Computed values

Crystal; Space group; Functional; Absorption edge at α = 10 μm⁻¹ [eV]; Reflectance at 589 nm [%]; Index of refraction n for 589 nm light; Extinction coefficient at 589 nm; Index of refraction n for 193 nm light; Extinction coefficient at 193 nm
monoclinic PdGeSe₃; C2/m; rev-vdW-DF2; 1.433; 45.08; 4.056; 1.994; 1.683; 1.890
monoclinic Ga₄TeSeS₂; Cm; r2SCAN+rVV10; 2.997; 25.82; 3.064; 0.083; 2.005; 2.400
rhombohedral Ag₃TeSe₃F; R3m; HSE06; 2.318; 24.20; 2.929; 0.133; 1.963; 1.106
orthorhombic MgGeP₂; Fdd2; PBEsol; 2.145; 40.20; 4.437; 0.338; 1.505; 2.563